Calculated properties

With transition-state theory on RPBE//r²SCAN+rVV10, we obtain for the etch step (*Ge)3Ge(OCH3) + H2O(g) → (*Ge)2Ge(OCH3)(OH) + *GeH (H2O breaking the Ge-Ge back bond) on Ge(111), with one H on each top Ge atom (1.25 nm² cell) (remark: r2SCAN+rVV10 missed its lab check on barriers) a log10(r/s⁻¹) for barrier crossing per vacant site from the gas at 1 Torr and 25 °C of -34.7, a log10(r/s⁻¹) for barrier crossing per vacant site from the gas at 1 Torr and 250 °C of -18.8 and a log10(r/s⁻¹) for barrier crossing per vacant site from the gas at 1 Torr and 600 °C of -10.1.